First-principles data

GGA-PBEsol gives BaCuSe2 (space group P4/nmm) a lowest ω_opt(Γ) (< 0 if imaginary) of 41.89 cm^-1.
PBEsol+DMFT predicts that PtNi3 (space group C2/m) has a largest local d moment surviving at long times in the paramagnet of 0.381 μ_B, a maximum equal-time d-shell moment of 1.050 μ_B and a quasiparticle mass enhancement factor m*/mb of 2.095.
r²SCAN gives Na2NiSnO4 (space group P2/m) a maximum local spin moment of 1.649 μ_B.
HSE predicts that a (010) slab of BaCaSi (space group Pnma) (12.5 Å thick film) has a CBM depth below vacuum of 2.32 eV.
r²SCAN predicts that a (110) slab of Ti3GeC (space group Cmcm) (6.0 Å thick film) has a surface energy per unit area of 2.53 J m⁻².
r²SCAN predicts that SnZnSe2 (space group Pmmn) has a calculated occupied-unoccupied gap of 0.033 eV.
PET-MAD-S 1.6 (machine-learned potential) gives Sc2Pd3Au4 (space group C2/m) an enthalpy of formation of -0.71 eV atom⁻¹.
r²SCAN gives a neutral N interstitial in TiAgAl2 (space group I-4m2) (36-atom cell, from the pure elements) a ΔEf of -1.74 eV.
r2SCAN+SOC predicts that a (100) slab of GaB2P3 (space group Imm2) (6.7 Å thick film) has an ionization potential (IP) of 5.64 eV.
rVV10 predicts that a two-dimensional crystal of thallium(III) oxychloride (space group Pmmn) (2 monolayers) has a CBM depth below vacuum of 6.99 eV.
mBEEF predicts that a (100) slab of Mg2AgGaSe4 (space group I-42m) (8.9 Å thick film) has an ionization potential (IP) of 6.31 eV.
MS-B86bl predicts that FeZn2Al3Ga3 (space group P-62m) (remark: doubtful: it includes the strain energy of another functional's geometry) has an enthalpy of formation of -0.05 eV atom⁻¹.
MACE-MPA-0 (machine-learned potential) gives substitutional O on the N site (O(N)) (next to 3 Hf, 1 Sc and 2 Zr) in ScHf2ZrN4 (space group P2/m) (1 out of 16) an energy of substitution of -1.50 eV.
r²SCAN gives the (110) surface of CuBi3O6 (space group P2/m) (12.6 Å film) a CBM depth below vacuum of 4.82 eV.
GGA-PBEsol gives ZrNiGe half-Heusler an atomic volume of 16.4 Å3/atom.
HSE gives a (110) slab of Ag2SbTe2Se (space group Cmc21) (12.4 Å thick film) a calculated band gap of 0.00 eV.